Calculated properties

We ran r2SCAN meta-GGA on La3Mg7Ir4 (C2/m, monoclinic) and found that its bulk modulus B_0 is 76 GPa.
When Mn5Ge (Cmmm, orthorhombic) is calculated with r2SCAN meta-GGA, the bulk modulus B_0 is 72 GPa.
We ran DFT (PBEsol) on CaAgSn (P-6m2, hexagonal) and found that its bulk modulus B_0 is 56 GPa.
When CaAcHg2 (Fm-3m, cubic) is calculated with r2SCAN+rVV10, the bulk modulus B_0 is 50 GPa.
When BaTm2O4 (Cmcm, orthorhombic) is calculated with r2SCAN meta-GGA, the bulk modulus B_0 is 133 GPa.
We ran r2SCAN meta-GGA on Zn3SeS2 (Cc) and found that its bulk modulus B_0 is 74 GPa.
When MgMnGe2O6 (R3, rhombohedral) is calculated with r2SCAN+U, the bulk modulus B_0 is 185 GPa.
When Y2TeS2 (Immm, orthorhombic) is calculated with r2SCAN+rVV10, the bulk modulus B_0 is 52 GPa.
We ran r2SCAN+rVV10 on LaIn3 (Pm-3m) and found that its bulk modulus B_0 is 58 GPa.
We ran r2SCAN meta-GGA on La3BiO6 (C2/m) and found that its bulk modulus B_0 is 102 GPa.
We ran r2SCAN meta-GGA on Mn2B3 (Cmcm) and found that its bulk modulus B_0 is 171 GPa.
When Ho2C2Te (C2/c) is calculated with r2SCAN meta-GGA, the bulk modulus B_0 is 82 GPa.
When Y3FeO6 (R-3, rhombohedral) is calculated with r2SCAN+U, the bulk modulus B_0 is 157 GPa.
We ran r2SCAN+U on CrSnAsO6 (P-31c, trigonal) and found that its bulk modulus B_0 is 223 GPa.
When chalcopyrite MgSnAs2 (I-42d, tetragonal) is calculated with r2SCAN+rVV10, the bulk modulus B_0 is 55 GPa.
We ran r2SCAN meta-GGA on ordered Mg0.2Hg0.8Te (I-4, tetragonal) and found that its bulk modulus B_0 is 39 GPa.
We ran r2SCAN meta-GGA on Zr2AlSi (Amm2, orthorhombic) and found that its bulk modulus B_0 is 129 GPa.
When LaCo2AsN (Cmcm, orthorhombic) is calculated with r2SCAN meta-GGA, the bulk modulus B_0 is 139 GPa.
When CrB-type niobium monoboride (Cmcm, orthorhombic) is calculated with DFT (PBEsol), the bulk modulus B_0 is 279 GPa.
We ran r2SCAN meta-GGA on Y2Hf2N3 (R-3m, rhombohedral) and found that its bulk modulus B_0 is 180 GPa.
We ran r2SCAN+rVV10 on stillwellite (CeSiBO5) (P3_1, trigonal) and found that its bulk modulus B_0 is 158 GPa.
When CdAu2GeS4 (Pna2_1, orthorhombic) is calculated with r2SCAN meta-GGA, the bulk modulus B_0 is 23 GPa.
When ZnIn2SnAs4 (I-42m, tetragonal) is calculated with r2SCAN meta-GGA, the bulk modulus B_0 is 60 GPa.
We ran r2SCAN meta-GGA on ZrTaSi (I4/mmm, tetragonal) and found that its bulk modulus B_0 is 162 GPa.
We ran r2SCAN meta-GGA on Sr3Zr2O7 (I4/mmm, tetragonal) and found that its bulk modulus B_0 is 140 GPa.
We ran r2SCAN meta-GGA on Sr6Y2Al4O15 (C2, monoclinic) and found that its bulk modulus B_0 is 103 GPa.
When FeAs2S4 (Pnma, orthorhombic) is calculated with r2SCAN meta-GGA, the bulk modulus B_0 is 27 GPa.
When Ca4MgZn(AsO4)4·4H2O (P-1, triclinic) is calculated with r2SCAN meta-GGA, the bulk modulus B_0 is 86 GPa.
We ran r2SCAN meta-GGA on Nb6GaC4 (Cmcm, orthorhombic) and found that its bulk modulus B_0 is 239 GPa.
When La2Te (Pnma) is calculated with r2SCAN meta-GGA, the bulk modulus B_0 is 37 GPa.
We ran r2SCAN meta-GGA on CaLaMnNbO6 (Pc, monoclinic) and found that its bulk modulus B_0 is 150 GPa.
When Li2Pr2Cu15 (R-3m, rhombohedral) is calculated with r2SCAN meta-GGA, the bulk modulus B_0 is 108 GPa.